A self-trapped hole in CaWO4 (I41/a) was studied in r²SCAN, where its trapping energy equals 0.45 eV, its level above valence band equals 1.65 eV and its distortion energy equals 1.20 eV.
A self-trapped electron in KLaTe2 (R-3m) was studied in r2SCAN+rVV10 (remark: no self-trapped carrier was found), where its trapping energy equals 0.00 eV.
A self-trapped electron polaron in vacancy-ordered double perovskite Cs2TeI6 was studied in r2SCAN+rVV10 (remark: no self-trapped carrier was found), where its trapping energy equals 0.00 eV.
Within r²SCAN, a self-trapped electron polaron in AgLaOTe (P4/nmm) (remark: no self-trapped carrier was found) is found to have a trapping energy of 0.00 eV.
Within r2SCAN+rVV10, a self-trapped electron polaron in Cd5SeS4 (R3m) (remark: no self-trapped carrier was found) is found to have a trapping energy of 0.00 eV.
A hole trapped by its own lattice distortion in K2NiF4-type CdRb2Cl4 was studied in r2SCAN+rVV10, where its trapping energy equals 0.88 eV, its level above valence band equals 2.67 eV, its distortion energy equals 1.79 eV and its hopping barrier equals 0.15 eV.
A self-trapped hole in SrGa2As2 (P2/m) was studied in r²SCAN (remark: no self-trapped carrier was found), where its trapping energy equals 0.00 eV.
Within r2SCAN+rVV10, a hole trapped by its own lattice distortion in C17H17NO4Zn (C2) is found to have a trapping energy of 0.49 eV, a level above valence band of 1.55 eV and a distortion energy of 1.06 eV.